Simulation summary

We ran transition-state theory with Eckart tunneling on r²SCAN-D4//ωB97X-D3(BJ) on Ir(CH2CHCH2)(CO)3 + HI → IrI(CO)3 + CH3CHCH2 (gas-phase protonolysis) (remark: the same calculation in ωB97M-V missed its lab check on rates; part of the path wasn't followed, so the barrier may be higher) and found that its log₁₀ of the rate coefficient in cm³ molecule⁻¹ s⁻¹ at 100 °C in the high-pressure limit is -15.1, its log₁₀ of the rate coefficient in cm³ molecule⁻¹ s⁻¹ at 200 °C in the high-pressure limit is -14.7, its log₁₀ of the rate coefficient in cm³ molecule⁻¹ s⁻¹ at 300 °C in the high-pressure limit is -14.5 and its log₁₀ of the rate coefficient in cm³ molecule⁻¹ s⁻¹ at 400 °C in the high-pressure limit is -14.3.
When the gas-phase ligand exchange Cu(iPr-amd) + Al(CH3)2Cl → CuCl + Al(iPr-amd)(CH3)2 (iPr-amd: N,N'-diisopropylacetamidinate) is calculated with transition-state theory with Eckart tunneling on ωB97M-V//ωB97X-D3(BJ) (remark: not checked against measurements; in ωB97M-V at 300 °C it's limited by collisions, so only an upper bound; overstated, as the saddle lies below the reactants; the pair may be trapped as a complex), the log₁₀ of the rate coefficient in cm³ molecule⁻¹ s⁻¹ at 100 °C in the high-pressure limit is -9.6, the log₁₀ of the rate coefficient in cm³ molecule⁻¹ s⁻¹ at 200 °C in the high-pressure limit is -9.5, the log₁₀ of the rate coefficient in cm³ molecule⁻¹ s⁻¹ at 300 °C in the high-pressure limit is -9.5 and the log₁₀ of the rate coefficient in cm³ molecule⁻¹ s⁻¹ at 400 °C in the high-pressure limit is -9.4.
We ran transition-state theory with Eckart tunneling on ωB97M-V//ωB97X-D3(BJ) on the metathesis reaction BBr3 + BH3 → BHBr2 + BH2Br in the gas phase (remark: not checked against measurements; overstated, as the saddle lies below the reactants) and found that its log₁₀ of the rate coefficient in cm³ molecule⁻¹ s⁻¹ at 100 °C in the high-pressure limit is -11.7, its log₁₀ of the rate coefficient in cm³ molecule⁻¹ s⁻¹ at 200 °C in the high-pressure limit is -11.9, its log₁₀ of the rate coefficient in cm³ molecule⁻¹ s⁻¹ at 300 °C in the high-pressure limit is -12.0 and its log₁₀ of the rate coefficient in cm³ molecule⁻¹ s⁻¹ at 400 °C in the high-pressure limit is -12.0.
When the gas-phase reaction Al(CH3CH(CH3)O)(CH3)2 + cyclo[NHSiH2NHSiH2] → Al(NHSiH2NHSiH2CH3)(CH3CH(CH3)O)(CH3) (second reactant: a molecular model of a silazane ring of two Si; surface modeled: silicon nitride) is calculated with transition-state theory with Eckart tunneling on PW6B95-D3(BJ)//ωB97X-D3(BJ) (remark: not checked against measurements; a structure keeps a stray imaginary mode; overstated, as the saddle lies below the reactants), the log₁₀ of the rate coefficient in cm³ molecule⁻¹ s⁻¹ at 100 °C in the high-pressure limit is -12.9, the log₁₀ of the rate coefficient in cm³ molecule⁻¹ s⁻¹ at 200 °C in the high-pressure limit is -13.7, the log₁₀ of the rate coefficient in cm³ molecule⁻¹ s⁻¹ at 300 °C in the high-pressure limit is -14.2 and the log₁₀ of the rate coefficient in cm³ molecule⁻¹ s⁻¹ at 400 °C in the high-pressure limit is -14.5.
We ran transition-state theory with Eckart tunneling on PBE0-D3(BJ)//ωB97X-D3(BJ) on the gas-phase ligand exchange Pt(MeCp)(CH3)3 + BCl3 → Pt(MeCp)(CH3)2Cl + BCl2CH3 (remark: not checked against measurements; part of the path wasn't followed, so the barrier may be higher) and found that its log₁₀ of the rate coefficient in cm³ molecule⁻¹ s⁻¹ at 100 °C in the high-pressure limit is -25.8, its log₁₀ of the rate coefficient in cm³ molecule⁻¹ s⁻¹ at 200 °C in the high-pressure limit is -23.8, its log₁₀ of the rate coefficient in cm³ molecule⁻¹ s⁻¹ at 300 °C in the high-pressure limit is -22.4 and its log₁₀ of the rate coefficient in cm³ molecule⁻¹ s⁻¹ at 400 °C in the high-pressure limit is -21.4.
We ran transition-state theory with Eckart tunneling on r²SCAN-D4//ωB97X-D3(BJ) on the gas-phase silylation TiF4 + SiH2Cl2 → Ti(SiHCl2)F3 + HF (remark: not checked against measurements) and found that its log₁₀ of the rate coefficient in cm³ molecule⁻¹ s⁻¹ at 100 °C in the high-pressure limit is -41.7, its log₁₀ of the rate coefficient in cm³ molecule⁻¹ s⁻¹ at 200 °C in the high-pressure limit is -35.7, its log₁₀ of the rate coefficient in cm³ molecule⁻¹ s⁻¹ at 300 °C in the high-pressure limit is -31.9 and its log₁₀ of the rate coefficient in cm³ molecule⁻¹ s⁻¹ at 400 °C in the high-pressure limit is -29.1.
We ran transition-state theory with Eckart tunneling on r²SCAN-D4//ωB97X-D3(BJ) on the gas-phase reaction SiCl3(CH2CH2CH3) + Si(OH)(NH2)3 → Si(NH2)3(OSiCl2(CH2CH2CH3)) + HCl (second reactant: a molecular model of a silanol on nitride; surface modeled: silicon nitride) (remark: not checked against measurements; part of the path wasn't followed, so the barrier may be higher) and found that its log₁₀ of the rate coefficient in cm³ molecule⁻¹ s⁻¹ at 100 °C in the high-pressure limit is -21.4, its log₁₀ of the rate coefficient in cm³ molecule⁻¹ s⁻¹ at 200 °C in the high-pressure limit is -20.4, its log₁₀ of the rate coefficient in cm³ molecule⁻¹ s⁻¹ at 300 °C in the high-pressure limit is -19.7 and its log₁₀ of the rate coefficient in cm³ molecule⁻¹ s⁻¹ at 400 °C in the high-pressure limit is -19.2.
We ran transition-state theory with Eckart tunneling on PBE0-D3(BJ)//ωB97X-D3(BJ) on the oxidative addition reaction [Rh(cod)(acac)] + SiH4 → [RhH(SiH3)(cod)(acac)] in the gas phase (acac: acetylacetonate, cod: 1,5-cyclooctadiene) (remark: the same calculation in ωB97M-V missed its lab check on rates; may be far slower at low pressure) and found that its log₁₀ of the rate coefficient in cm³ molecule⁻¹ s⁻¹ at 100 °C in the high-pressure limit is -17.7, its log₁₀ of the rate coefficient in cm³ molecule⁻¹ s⁻¹ at 200 °C in the high-pressure limit is -16.8, its log₁₀ of the rate coefficient in cm³ molecule⁻¹ s⁻¹ at 300 °C in the high-pressure limit is -16.2 and its log₁₀ of the rate coefficient in cm³ molecule⁻¹ s⁻¹ at 400 °C in the high-pressure limit is -15.8.
We ran transition-state theory with Eckart tunneling on PBE0-D3(BJ)//ωB97X-D3(BJ) on the addition reaction WO2Cl2 + Si2H6 → WO(SiH3O)(SiH3)Cl2 in the gas phase (remark: not checked against measurements; may be far slower at low pressure) and found that its log₁₀ of the rate coefficient in cm³ molecule⁻¹ s⁻¹ at 100 °C in the high-pressure limit is -30.1, its log₁₀ of the rate coefficient in cm³ molecule⁻¹ s⁻¹ at 200 °C in the high-pressure limit is -26.9, its log₁₀ of the rate coefficient in cm³ molecule⁻¹ s⁻¹ at 300 °C in the high-pressure limit is -24.8 and its log₁₀ of the rate coefficient in cm³ molecule⁻¹ s⁻¹ at 400 °C in the high-pressure limit is -23.3.
We ran transition-state theory with Eckart tunneling on PW6B95-D3(BJ)//ωB97X-D3(BJ) on the gas-phase silylation ZrCl4 + Si2H6 → Zr(SiH3)Cl3 + SiH3Cl (remark: not checked against measurements) and found that its log₁₀ of the rate coefficient in cm³ molecule⁻¹ s⁻¹ at 100 °C in the high-pressure limit is -33.0, its log₁₀ of the rate coefficient in cm³ molecule⁻¹ s⁻¹ at 200 °C in the high-pressure limit is -29.0, its log₁₀ of the rate coefficient in cm³ molecule⁻¹ s⁻¹ at 300 °C in the high-pressure limit is -26.4 and its log₁₀ of the rate coefficient in cm³ molecule⁻¹ s⁻¹ at 400 °C in the high-pressure limit is -24.6.
When the addition reaction MoO2Cl2 + H2 → Mo(OH)2Cl2 in the gas phase is calculated with transition-state theory with Eckart tunneling on r²SCAN-D4//ωB97X-D3(BJ) (remark: not checked against measurements; needs a change of spin, so may be far slower; may be far slower at low pressure; a path in another spin may be far faster), the log₁₀ k∞ at 100 °C (singlet PES, k∞ in cm³ molec⁻¹ s⁻¹) is -38.0, the log₁₀ k∞ at 200 °C (singlet PES, k∞ in cm³ molec⁻¹ s⁻¹) is -33.4, the log₁₀ k∞ at 300 °C (singlet PES, k∞ in cm³ molec⁻¹ s⁻¹) is -30.0 and the log₁₀ k∞ at 400 °C (singlet PES, k∞ in cm³ molec⁻¹ s⁻¹) is -27.4.
We ran transition-state theory with Eckart tunneling on PW6B95-D3(BJ)//ωB97X-D3(BJ) on the gas-phase reaction HCl + Si(OSiH3)3 → H + SiCl(OSiH3)3 (second reactant: a molecular model of an E′ centre, which is a threefold Si with an unpaired electron; surface modeled: silica) (remark: not checked against measurements) and found that its log₁₀ of the rate coefficient in cm³ molecule⁻¹ s⁻¹ at 100 °C in the high-pressure limit is -17.9, its log₁₀ of the rate coefficient in cm³ molecule⁻¹ s⁻¹ at 200 °C in the high-pressure limit is -16.9, its log₁₀ of the rate coefficient in cm³ molecule⁻¹ s⁻¹ at 300 °C in the high-pressure limit is -16.2 and its log₁₀ of the rate coefficient in cm³ molecule⁻¹ s⁻¹ at 400 °C in the high-pressure limit is -15.7.
When the metathesis reaction SiH3N(CH3)2 + AlI3 → SiH2IN(CH3)2 + AlHI2 in the gas phase is calculated with transition-state theory with Eckart tunneling on PBE0-D3(BJ)//ωB97X-D3(BJ) (remark: not checked against measurements; the pair may be trapped as a complex), the log₁₀ of the rate coefficient in cm³ molecule⁻¹ s⁻¹ at 100 °C in the high-pressure limit is -17.7, the log₁₀ of the rate coefficient in cm³ molecule⁻¹ s⁻¹ at 200 °C in the high-pressure limit is -17.3, the log₁₀ of the rate coefficient in cm³ molecule⁻¹ s⁻¹ at 300 °C in the high-pressure limit is -17.0 and the log₁₀ of the rate coefficient in cm³ molecule⁻¹ s⁻¹ at 400 °C in the high-pressure limit is -16.8.
We ran transition-state theory with Eckart tunneling on PBE0-D3(BJ)//ωB97X-D3(BJ) on Rh(CH2CHCH2)3 + CH3OH → Rh(CH2CHCH2)2(CH3O) + CH3CHCH2 (gas-phase protonolysis) (remark: the same calculation in ωB97M-V missed its lab check on rates) and found that its log₁₀ of the rate coefficient in cm³ molecule⁻¹ s⁻¹ at 100 °C in the high-pressure limit is -21.9, its log₁₀ of the rate coefficient in cm³ molecule⁻¹ s⁻¹ at 200 °C in the high-pressure limit is -20.5, its log₁₀ of the rate coefficient in cm³ molecule⁻¹ s⁻¹ at 300 °C in the high-pressure limit is -19.5 and its log₁₀ of the rate coefficient in cm³ molecule⁻¹ s⁻¹ at 400 °C in the high-pressure limit is -18.7.
We ran transition-state theory with Eckart tunneling on PBE0-D3(BJ)//ωB97X-D3(BJ) on the gas-phase reaction Si(CH3)3(NHSi(CH3)3) + cyclo[OSiH2OSiH2OSiH2] → Si(CH3)3(NHSiH2OSiH2OSiH2OSi(CH3)3) (second reactant: a molecular model of a siloxane ring of three Si; surface modeled: silica) (remark: not checked against measurements) and found that its log₁₀ of the rate coefficient in cm³ molecule⁻¹ s⁻¹ at 100 °C in the high-pressure limit is -32.0, its log₁₀ of the rate coefficient in cm³ molecule⁻¹ s⁻¹ at 200 °C in the high-pressure limit is -28.9, its log₁₀ of the rate coefficient in cm³ molecule⁻¹ s⁻¹ at 300 °C in the high-pressure limit is -26.8 and its log₁₀ of the rate coefficient in cm³ molecule⁻¹ s⁻¹ at 400 °C in the high-pressure limit is -25.3.
When the gas-phase ligand exchange Cu(dmap)2 + BH3 → CuH(dmap) + BH2OCH(CH2N(CH3)2)(CH3) (dmap: 1-dimethylamino-2-propoxide) is calculated with transition-state theory with Eckart tunneling on ωB97M-V//ωB97X-D3(BJ) (remark: not checked against measurements; in ωB97M-V at 300 °C it's limited by collisions, so only an upper bound; overstated, as the saddle lies below the reactants), the log₁₀ of the rate coefficient in cm³ molecule⁻¹ s⁻¹ at 100 °C in the high-pressure limit is -9.2, the log₁₀ of the rate coefficient in cm³ molecule⁻¹ s⁻¹ at 200 °C in the high-pressure limit is -9.2, the log₁₀ of the rate coefficient in cm³ molecule⁻¹ s⁻¹ at 300 °C in the high-pressure limit is -9.2 and the log₁₀ of the rate coefficient in cm³ molecule⁻¹ s⁻¹ at 400 °C in the high-pressure limit is -9.3.
We ran transition-state theory with Eckart tunneling on PW6B95-D3(BJ)//ωB97X-D3(BJ) on the gas-phase ligand exchange Ru(Me-amd)2(CO)2 + AlH3 → RuH(Me-amd)(CO)2 + AlH2(Me-amd) (Me-amd: N,N'-dimethylacetamidinate) (remark: not checked against measurements; in ωB97M-V at 300 °C it's limited by collisions, so only an upper bound; one step's saddle wasn't found in DFT; overstated, as the saddle lies below the reactants) and found that its log₁₀ of the rate coefficient in cm³ molecule⁻¹ s⁻¹ at 100 °C in the high-pressure limit is -9.4, its log₁₀ of the rate coefficient in cm³ molecule⁻¹ s⁻¹ at 200 °C in the high-pressure limit is -9.3, its log₁₀ of the rate coefficient in cm³ molecule⁻¹ s⁻¹ at 300 °C in the high-pressure limit is -9.3 and its log₁₀ of the rate coefficient in cm³ molecule⁻¹ s⁻¹ at 400 °C in the high-pressure limit is -9.3.
When the gas-phase reaction WF6 + SiH3OH → W(OSiH3)F5 + HF (second reactant: a molecular model of a lone silanol, in its smallest model; surface modeled: silica) is calculated with transition-state theory with Eckart tunneling on ωB97M-V//ωB97X-D3(BJ) (remark: not checked against measurements), the log₁₀ of the rate coefficient in cm³ molecule⁻¹ s⁻¹ at 100 °C in the high-pressure limit is -22.7, the log₁₀ of the rate coefficient in cm³ molecule⁻¹ s⁻¹ at 200 °C in the high-pressure limit is -21.0, the log₁₀ of the rate coefficient in cm³ molecule⁻¹ s⁻¹ at 300 °C in the high-pressure limit is -19.8 and the log₁₀ of the rate coefficient in cm³ molecule⁻¹ s⁻¹ at 400 °C in the high-pressure limit is -19.0.
We ran transition-state theory with Eckart tunneling on PBE0-D3(BJ)//ωB97X-D3(BJ) on the gas-phase reaction Si(CH3)3(NHSi(CH3)3) + cyclo[OSiH2OSiH2OSiH2OSiH2] → Si(CH3)3(NHSiH2OSiH2OSiH2OSiH2OSi(CH3)3) (second reactant: a molecular model of a siloxane ring of four Si; surface modeled: silica) (remark: not checked against measurements) and found that its log₁₀ of the rate coefficient in cm³ molecule⁻¹ s⁻¹ at 100 °C in the high-pressure limit is -33.7, its log₁₀ of the rate coefficient in cm³ molecule⁻¹ s⁻¹ at 200 °C in the high-pressure limit is -30.4, its log₁₀ of the rate coefficient in cm³ molecule⁻¹ s⁻¹ at 300 °C in the high-pressure limit is -28.1 and its log₁₀ of the rate coefficient in cm³ molecule⁻¹ s⁻¹ at 400 °C in the high-pressure limit is -26.5.
When the metathesis reaction In(CH3)3 + SiH(CH3)3 → InH(CH3)2 + Si(CH3)4 in the gas phase is calculated with transition-state theory with Eckart tunneling on ωB97M-V//ωB97X-D3(BJ) (remark: not checked against measurements), the log₁₀ of the rate coefficient in cm³ molecule⁻¹ s⁻¹ at 100 °C in the high-pressure limit is -34.6, the log₁₀ of the rate coefficient in cm³ molecule⁻¹ s⁻¹ at 200 °C in the high-pressure limit is -30.6, the log₁₀ of the rate coefficient in cm³ molecule⁻¹ s⁻¹ at 300 °C in the high-pressure limit is -28.0 and the log₁₀ of the rate coefficient in cm³ molecule⁻¹ s⁻¹ at 400 °C in the high-pressure limit is -26.1.
We ran transition-state theory with Eckart tunneling on CCSD(T)//ωB97X-D3(BJ) on the addition reaction WO2Cl2 + N2H4 → WO(NH2NH)(OH)Cl2 in the gas phase (remark: not checked against measurements; may be far slower at low pressure; its basis overbinds saddles with such heavy atoms, so the barrier is probably too low) and found that its log₁₀ of the rate coefficient in cm³ molecule⁻¹ s⁻¹ at 100 °C in the high-pressure limit is -20.6, its log₁₀ of the rate coefficient in cm³ molecule⁻¹ s⁻¹ at 200 °C in the high-pressure limit is -19.6, its log₁₀ of the rate coefficient in cm³ molecule⁻¹ s⁻¹ at 300 °C in the high-pressure limit is -18.8 and its log₁₀ of the rate coefficient in cm³ molecule⁻¹ s⁻¹ at 400 °C in the high-pressure limit is -18.2.
When the metathesis reaction TiF4 + AlH3 → TiHF3 + AlH2F in the gas phase is calculated with transition-state theory with Eckart tunneling on ωB97M-V//ωB97X-D3(BJ) (remark: not checked against measurements; in ωB97M-V at 300 °C it's limited by collisions, so only an upper bound; overstated, as the saddle lies below the reactants), the log₁₀ of the rate coefficient in cm³ molecule⁻¹ s⁻¹ at 100 °C in the high-pressure limit is -9.4, the log₁₀ of the rate coefficient in cm³ molecule⁻¹ s⁻¹ at 200 °C in the high-pressure limit is -9.3, the log₁₀ of the rate coefficient in cm³ molecule⁻¹ s⁻¹ at 300 °C in the high-pressure limit is -9.3 and the log₁₀ of the rate coefficient in cm³ molecule⁻¹ s⁻¹ at 400 °C in the high-pressure limit is -9.4.
When Si(CH3)4 + SiH4 → CH3Si(CH3)2SiH3 + CH4 (silylation, gas phase) is calculated with transition-state theory with Eckart tunneling on PBE0-D3(BJ)//ωB97X-D3(BJ) (remark: not checked against measurements), the log₁₀ of the rate coefficient in cm³ molecule⁻¹ s⁻¹ at 100 °C in the high-pressure limit is -54.3, the log₁₀ of the rate coefficient in cm³ molecule⁻¹ s⁻¹ at 200 °C in the high-pressure limit is -45.4, the log₁₀ of the rate coefficient in cm³ molecule⁻¹ s⁻¹ at 300 °C in the high-pressure limit is -39.6 and the log₁₀ of the rate coefficient in cm³ molecule⁻¹ s⁻¹ at 400 °C in the high-pressure limit is -35.4.
We ran transition-state theory with Eckart tunneling on r²SCAN-D4//ωB97X-D3(BJ) on MoCl5 + CH3OH → Mo(CH3O)Cl4 + HCl (gas-phase protonolysis) (remark: the same calculation in ωB97M-V missed its lab check on rates) and found that its log₁₀ of the rate coefficient in cm³ molecule⁻¹ s⁻¹ at 100 °C in the high-pressure limit is -13.1, its log₁₀ of the rate coefficient in cm³ molecule⁻¹ s⁻¹ at 200 °C in the high-pressure limit is -13.4, its log₁₀ of the rate coefficient in cm³ molecule⁻¹ s⁻¹ at 300 °C in the high-pressure limit is -13.5 and its log₁₀ of the rate coefficient in cm³ molecule⁻¹ s⁻¹ at 400 °C in the high-pressure limit is -13.6.
When the gas-phase insertion RhCl(CO)2 + SiF2 → Rh(SiClF2)(CO)2 is calculated with transition-state theory with Eckart tunneling on CCSD(T)//ωB97X-D3(BJ) (remark: the same calculation in ωB97M-V missed its lab check on rates; in ωB97M-V at 300 °C it's limited by collisions, so only an upper bound; overstated, as the saddle lies below the reactants; may be far slower at low pressure; its basis overbinds saddles with such heavy atoms, so the barrier is probably too low), the log₁₀ of the rate coefficient in cm³ molecule⁻¹ s⁻¹ at 100 °C in the high-pressure limit is -9.5, the log₁₀ of the rate coefficient in cm³ molecule⁻¹ s⁻¹ at 200 °C in the high-pressure limit is -9.5, the log₁₀ of the rate coefficient in cm³ molecule⁻¹ s⁻¹ at 300 °C in the high-pressure limit is -9.4 and the log₁₀ of the rate coefficient in cm³ molecule⁻¹ s⁻¹ at 400 °C in the high-pressure limit is -9.4.
We ran transition-state theory with Eckart tunneling on ωB97M-V//ωB97X-D3(BJ) on the abstraction reaction AlF3 + SiH3 → AlF2 + SiH3F in the gas phase and found that its log₁₀ of the rate coefficient in cm³ molecule⁻¹ s⁻¹ at 100 °C in the high-pressure limit is -15.1, its log₁₀ of the rate coefficient in cm³ molecule⁻¹ s⁻¹ at 200 °C in the high-pressure limit is -14.6, its log₁₀ of the rate coefficient in cm³ molecule⁻¹ s⁻¹ at 300 °C in the high-pressure limit is -14.2 and its log₁₀ of the rate coefficient in cm³ molecule⁻¹ s⁻¹ at 400 °C in the high-pressure limit is -13.9.
When AlH(CH3)2 + SiHCl3 → Al(SiCl3)(CH3)2 + H2 (silylation, gas phase) is calculated with transition-state theory with Eckart tunneling on PBE0-D3(BJ)//ωB97X-D3(BJ) (remark: not checked against measurements), the log₁₀ of the rate coefficient in cm³ molecule⁻¹ s⁻¹ at 100 °C in the high-pressure limit is -24.3, the log₁₀ of the rate coefficient in cm³ molecule⁻¹ s⁻¹ at 200 °C in the high-pressure limit is -22.3, the log₁₀ of the rate coefficient in cm³ molecule⁻¹ s⁻¹ at 300 °C in the high-pressure limit is -21.0 and the log₁₀ of the rate coefficient in cm³ molecule⁻¹ s⁻¹ at 400 °C in the high-pressure limit is -20.0.
We ran transition-state theory with Eckart tunneling on PW6B95-D3(BJ)//ωB97X-D3(BJ) on the gas-phase ligand exchange Al(CH3)2Cl + SiH3N(CH3)2 → Al(N(CH3)2)(CH3)Cl + SiH3CH3 (remark: not checked against measurements; overstated, as the saddle lies below the reactants) and found that its log₁₀ of the rate coefficient in cm³ molecule⁻¹ s⁻¹ at 100 °C in the high-pressure limit is -17.6, its log₁₀ of the rate coefficient in cm³ molecule⁻¹ s⁻¹ at 200 °C in the high-pressure limit is -17.4, its log₁₀ of the rate coefficient in cm³ molecule⁻¹ s⁻¹ at 300 °C in the high-pressure limit is -17.2 and its log₁₀ of the rate coefficient in cm³ molecule⁻¹ s⁻¹ at 400 °C in the high-pressure limit is -17.1.
We ran transition-state theory with Eckart tunneling on ωB97M-V//ωB97X-D3(BJ) on the metathesis reaction TiF4 + SiH(CH3)3 → TiHF3 + SiF(CH3)3 in the gas phase (remark: not checked against measurements) and found that its log₁₀ of the rate coefficient in cm³ molecule⁻¹ s⁻¹ at 100 °C in the high-pressure limit is -26.6, its log₁₀ of the rate coefficient in cm³ molecule⁻¹ s⁻¹ at 200 °C in the high-pressure limit is -24.0, its log₁₀ of the rate coefficient in cm³ molecule⁻¹ s⁻¹ at 300 °C in the high-pressure limit is -22.2 and its log₁₀ of the rate coefficient in cm³ molecule⁻¹ s⁻¹ at 400 °C in the high-pressure limit is -21.0.
We ran transition-state theory with Eckart tunneling on r²SCAN-D4//ωB97X-D3(BJ) on the gas-phase abstraction Rh(acac)(cod) + H → Rh(CH3C(O)CHC(CH2)O)(cod) + H2 (acac: acetylacetonate, cod: 1,5-cyclooctadiene) (remark: not checked against measurements) and found that its log₁₀ of the rate coefficient in cm³ molecule⁻¹ s⁻¹ at 100 °C in the high-pressure limit is -10.9, its log₁₀ of the rate coefficient in cm³ molecule⁻¹ s⁻¹ at 200 °C in the high-pressure limit is -10.8, its log₁₀ of the rate coefficient in cm³ molecule⁻¹ s⁻¹ at 300 °C in the high-pressure limit is -10.7 and its log₁₀ of the rate coefficient in cm³ molecule⁻¹ s⁻¹ at 400 °C in the high-pressure limit is -10.7.
When the gas-phase insertion SiH2Cl2 + SiH2 → SiH2ClSiH2Cl is calculated with transition-state theory with Eckart tunneling on ωB97M-V//ωB97X-D3(BJ) (remark: this method missed its lab check on rates; overstated, as the saddle lies below the reactants; may be far slower at low pressure), the log₁₀ of the rate coefficient in cm³ molecule⁻¹ s⁻¹ at 100 °C in the high-pressure limit is -10.3, the log₁₀ of the rate coefficient in cm³ molecule⁻¹ s⁻¹ at 200 °C in the high-pressure limit is -11.0, the log₁₀ of the rate coefficient in cm³ molecule⁻¹ s⁻¹ at 300 °C in the high-pressure limit is -11.4 and the log₁₀ of the rate coefficient in cm³ molecule⁻¹ s⁻¹ at 400 °C in the high-pressure limit is -11.7.
We ran transition-state theory with Eckart tunneling on r²SCAN-D4//ωB97X-D3(BJ) on the gas-phase reaction Al(CH3)3 + SiH(NH2)3 → AlH(CH3)2 + Si(CH3)(NH2)3 (second reactant: a molecular model of a hydride on nitride; surface modeled: silicon nitride) (remark: not checked against measurements; the pair has a much lower bound form, so the molecule may stay on the site instead; another of the model's groups binds in the highest saddle, which may lie too low) and found that its log₁₀ of the rate coefficient in cm³ molecule⁻¹ s⁻¹ at 100 °C in the high-pressure limit is -21.3, its log₁₀ of the rate coefficient in cm³ molecule⁻¹ s⁻¹ at 200 °C in the high-pressure limit is -20.3, its log₁₀ of the rate coefficient in cm³ molecule⁻¹ s⁻¹ at 300 °C in the high-pressure limit is -19.5 and its log₁₀ of the rate coefficient in cm³ molecule⁻¹ s⁻¹ at 400 °C in the high-pressure limit is -19.0.